| Crystal | Case | Theory | Remark | (-1/-2) charge transition level above the VBM of amorphous ZrO2 [eV] | Thermodynamic transition level (-1/-2), energy below the conduction band minimum of amorphous ZrO2 [eV] | (-1/-2) charge transition level above the VBM of amorphous Al2O3 [eV] | Thermodynamic transition level (-1/-2), energy below the conduction band minimum of amorphous Al2O3 [eV] |
|---|---|---|---|---|---|---|---|
| O_i near the a-ZrO2/a-Al2O3 interface | 2.7 Å from interface 1 in a-ZrO2, coordinated by 1 Al and 1 O in the +2 charge state and by 3 Al in the -2 charge state | HSE06 | one site in one model; a metastable level; includes a wider rearrangement of the stack; not converged with the cell's size; its depth differs with its charge; this method missed its lab check | 1.40 | 3.66 | 1.45 | 3.99 |